compound  case  method  remark  Arrhenius parameter Ea of molecular desorption at 250 °C [eV]  log10(ν_des / s⁻¹) for desorption of the intact molecule at 250 °C  log10(k_des/s⁻¹) for molecular desorption at 150 °C  log10(k_des/s⁻¹) for molecular desorption at 250 °C
disordered RuO2 layer on Ru(0001), with 3.8 OH per nm² (a model of ruthenium's native oxide)  tricarbonyl(trimethylenemethane)ruthenium adsorbed on a full inhibitor layer of butanethiol (bound by BuSH + OH* → C4H9S* + H2O; 3.8 per nm²), 1.57 nm² cell  transition-state theory on r²SCAN+rVV10  not checked against measurements; one patch of a glass that a learned potential made; with estimated vibrations  0.52  17.6  11.3  12.5